Computed values

HISS+SOC predicts that Ta2NbPd6Al3 (Cmmm) has a calculated electronic band gap of 0.00 eV. hybrid DFT (HSE06) gives ZnGeO3 (R32, No. 155) (same cell size and shape as ZnSnO3) a calculated electronic band gap of 2.57 eV. hybrid DFT (HSE06) gives AlScMnS2Se2 (P1, No. 1) a calculated electronic band gap of 3.13 eV. DD-RSH-CAM predicts that PdSeO4 (C2/c) (+2.4% uniaxial strain along [100]) has a calculated electronic band gap of 5.46 eV. Measurements on CoPt (phase not stated) find a band gap of 0 eV (metallic, no gap). PBEsol+SOC gives CoPt (Pmma) (remark: not the ground state) a calculated electronic band gap of 0.00 eV. hybrid DFT (HSE06) gives hexagonal-diamond Ge (P63/mmc) (-1.5% uniaxial strain along [1-100]) a calculated electronic band gap of 0.33 eV. HSE12 predicts that B19 PdTi (Pmma, No. 51) has a calculated electronic band gap of 0.00 eV. LAK predicts that ZnCd2BeS4 (R3m, No. 160) (+2.4% strain along [11-20], no Poisson relaxation) has a calculated electronic band gap of 2.37 eV. DD-RSH-CAM+SOC predicts that Tl2CaSiSe4 (I-42m, No. 121) has a calculated electronic band gap of 1.48 eV. DFT (r2SCAN) predicts that Ag3O2 (R-3m, No. 166) has a calculated electronic band gap of 0.00 eV. HISS predicts that IrNbTaTi (F-43m, No. 216) has a calculated electronic band gap of 0.00 eV. When AlV3 (Pm-3n) is measured, the band gap is 0 eV (A15, a metal, no gap). HSE12s predicts that A15 AlV3 has a calculated electronic band gap of 0.00 eV.